NbPd [P4/mmm]
functional: GGA-PBEsol
enthalpy of formation: -0.33 eV per atom

rhombohedral CaZnPH [R-3m]
functional: GGA-PBEsol
conduction-band effective mass: 0.42 m_0

monoclinic Ag$_2$FeGeSe$_4$ [Pm], Al$_{\mathrm{Ge}}$ defect, 1/4 substitution
functional: SOGGA
remark: doubtful: it includes the strain energy of another functional's geometry
substitutional energy: -1.27 eV

cubic LiZrPtGa(110) surface [F-43m], 6.7 Å slab
functional: r²SCAN
theoretical band-gap energy: 0.00 eV

tetragonal CaCu$_6$As$_2$ [P4/mmm]
functional: GGA-PBEsol
D(E) averaged from about 0.4 eV below to about 0.4 eV above E$_F$: 0.334 states/eV per atom

Fe4Pd3Pt2 [Imm2]
functional: GGA-PBEsol
D(E) averaged from about 0.4 eV below to about 0.4 eV above E$_F$: 0.978 states/eV per atom
spin polarization P close to the Fermi level: -47.41 %
largest single-site spin moment (m$_{max}$): 2.929 Bohr magnetons
alloy formation enthalpy from the I4/mmm parent compounds Fe$_4$Pd$_5$ and Fe$_4$Pt$_5$: -6.885 meV per atom

Mg2PtPd3 [Cmmm], neutral Pt-on-Mg antisite, 36-atom cell
functional: GGA-PBEsol
D(E) averaged from about 0.4 eV below to about 0.4 eV above E$_F$: 0.592 states/eV per atom

monoclinic Al$_2$AsSb [Pm]
functional: MACE-MPA-0 (machine-learned potential)
bulk modulus K: 61 GPa